DFT results

Calculations on the band of the torsion of OH bonded to Hf (mixed with the motion of the slab's own bonds; one mode per cell) at the reacting site before the step O-H* + Si(nPr)Cl3 → O-Si(nPr)Cl2* + HCl on hydroxylated m-HfO2(-111) surface (OH coverage: 2.3 nm⁻² terminal, 2.3 nm⁻² bridging) (computational cell 1.3 nm² in area) with r2SCAN+rVV10 (remark: such values missed their lab check in r2SCAN+rVV10; less sure, as it couples to atoms that were held) yield a vibrational frequency in the harmonic approximation of 552 cm⁻¹.

Calculations on the band of the rock of SiH3 bonded to Ge (mixed with the rock of SiH3 bonded to Si; 2 modes per cell) at the reacting site after the step Si2H6(g) → SiH3* + SiH3* (at two bonded surface atoms (bare Si and bare Ge)) on otherwise hydrogen-covered silicon (110) face (computational cell 1.3 nm² in area) with r2SCAN+rVV10 (remark: the product may have lower forms) yield an intensity-weighted ⟨ν̃_harm⟩ of 513 cm⁻¹ and an ω_harm (D in place of H) of 380 cm⁻¹.

Calculations on the band of the antisymmetric C-H stretch of CH3 bonded to C (6 modes per cell) at the reacting site before the step O-H* + O-SiH2(NHtBu)* → (O)2SiH2* + tBuNH2 (earlier: SiH2(NHtBu)2 binds at O-H and loses NHtBu as tBuNH2) on amorphous InGaZnO4 surface model (OH coverage = 6.9 nm⁻²) (computational cell 1.2 nm² in area) with DFT (PBEsol) (remark: such values missed their lab check in r2SCAN+rVV10; one small patch, and a learned potential made the glass) yield an intensity-weighted ⟨ν̃_harm⟩ of 3023 cm⁻¹.

With r2SCAN+rVV10, we obtain for the band of the rock of CH3 bonded to Si (the highest in wavenumber of 3 such; 3 modes per cell) at the reacting site after the step O-H* + SiMe3(NMe2) → O-SiMe3* + HNMe2 on α-quartz SiO2(0001) with 9.7 geminal silanols per nm² (1.4 nm² cell) (remark: such values missed their lab check in r2SCAN+rVV10; the product may have lower forms) an intensity-weighted ⟨ν̃_harm⟩ of 868 cm⁻¹ and an ω_harm (D in place of H) of 759 cm⁻¹.

With DFT (r2SCAN), we obtain for a F–P defect pair (F_i–P_Si) in zinc-blende SiGe in No. 216 (an ordered alloy, charge 0, Cs symmetry, local vibrational mode: the 6th highest of 7, in a phonon gap) (remark: its lab check passed, but had no case like this) a vibrational frequency in the harmonic approximation of 261 cm⁻¹.

Calculations on the band of the skeletal bend at C bonded to three C and Ru (mixed with the Ru-C stretch of CH bonded to two C and Ru; the 4th highest in wavenumber of 4 such; one mode per cell) at the reacting site after the step Ru(EtCp)2 → C14H17Ru* + H* (Ru(EtCp)2 dissociates at a C-H bond of an ethyl's CH3) on Ir(111), with a quarter layer of O in fcc hollows (2×2) (computational cell 1.0 nm² in area) with r2SCAN+rVV10 (remark: such values missed their lab check in r2SCAN+rVV10; the product may have lower forms) yield a vibrational frequency in the harmonic approximation of 329 cm⁻¹ and an ω_harm (D in place of H) of 289 cm⁻¹.

With DFT (PBEsol), we obtain for the band of the bend of SH bonded to Ge (mixed with the rock of CH3 bonded to Si; one mode per cell) at the reacting site after the step S-H* + SiMe3(NMe2) → S-SiMe3* + HNMe2 on Ge(100)-(2×1) with coadsorbed SH and H (one pair per dimer, all SH along one edge of the dimer row) (computational cell 1.3 nm² in area) (remark: the product may have lower forms) a vibrational frequency in the harmonic approximation of 765 cm⁻¹.

Calculations on Al on Si's site next to a vacancy of O in Si2N2O in Cmc21 (charge -1, C1 symmetry, local vibrational mode: the highest of 2, mostly of atoms other than the defect's Al, in a phonon gap) with DFT (r2SCAN) (remark: its lab check passed, but had no case like this) yield a vibrational frequency in the harmonic approximation of 867 cm⁻¹.

Calculations on a Mg–Ga defect pair (MgSi–GaSi) in 4H-SiC in No. 186 (4H polytype, charge 0, Cs symmetry, local vibrational mode: the highest of 3, mostly of atoms other than the defect's Mg, in a phonon gap) with HSE06 at r2SCAN's lattice (remark: its lab check passed, but had no case like this) yield a vibrational frequency in the harmonic approximation of 655 cm⁻¹.

Calculations on a H–Hf defect pair (H_i–Hf_Al) in theta-Al2O3 in No. 12 (charge -2, Cs symmetry, local vibrational mode: the 2nd highest of 3) with DFT (r2SCAN) yield a vibrational frequency in the harmonic approximation of 1497 cm⁻¹, a harmonic vibrational frequency (100-site supercell, single k-point) of 1490 cm⁻¹ and a harmonic frequency with the defect's H replaced by D of 1082 cm⁻¹.

With HSE06 at r2SCAN's lattice, we obtain for a H–vacancy defect pair (H_i–V_Sb) in zinc-blende GaSb (charge +2, C3v symmetry, local vibrational mode: the 2nd highest of 2, a bend or wag of H across its bond to Ga, 2-fold degenerate) a harmonic vibrational frequency (64-site supercell, single k-point) of 491 cm⁻¹.

Calculations on the band of the O-H stretch of hydrogen-bonded OH bonded to Si (2 modes per cell) at the reacting site before the step O-H* + SiMe3(NMe2) → O-SiMe3* + HNMe2 on β-Si3N4(0001) with 6.0 OH/nm² and 6.0 NH/nm² (computational cell 1.5 nm² in area) with rev-vdW-DF2 (remark: such values missed their lab check in r2SCAN+rVV10) yield an intensity-weighted ⟨ν̃_harm⟩ of 3446 cm⁻¹.

Calculations on the band of the rock of CH3 bonded to Si (mixed with the rock of CH3 bonded to Ru and Si; the lower in wavenumber of 2 such; one mode per cell) at the reacting site before the step SiMe3* → SiMe2* + Me* (earlier: SiMe3(NMe2) dissociates at its bond to NMe2) on bare Ru(0001) (1.0 nm² cell) with DFT (PBEsol) (remark: such values missed their lab check in r2SCAN+rVV10) yield a vibrational frequency in the harmonic approximation of 683 cm⁻¹.

Calculations on the band of the rock of CH3 bonded to N (mixed with the antisymmetric N-C stretch of CH3 bonded to N; the 4th highest in wavenumber of 4 such; one mode per cell) at the reacting site after the step SiMe3(NMe2) → SiMe3* + NMe2* on Mo(110)-(2×1)-O with O in threefold hollows at half-monolayer coverage (computational cell 1.1 nm² in area) with r2SCAN+rVV10 (remark: such values missed their lab check in r2SCAN+rVV10; the product may have lower forms) yield a vibrational frequency in the harmonic approximation of 1030 cm⁻¹.

Calculations on N on O's site next to a vacancy of La in hexagonal La2O3 in P-3m1 (charge +1, at a 4-fold site of O, C1 symmetry, local vibrational mode: the highest of 3) with DFT (r2SCAN) (remark: its lab check passed, but had no case like this) yield a vibrational frequency in the harmonic approximation of 1058 cm⁻¹ and a ν̃_harm (¹⁴N → ¹⁵N at the defect's N) of 1038 cm⁻¹.

Calculations on Mg on Al's site next to interstitial H in wurtzite AlN in P63mc (charge 0, Cs symmetry, local vibrational mode: the 2nd highest of 3, a bend or wag of H across its bond to N) with RPBE at r2SCAN's lattice yield a vibrational frequency in the harmonic approximation of 994 cm⁻¹.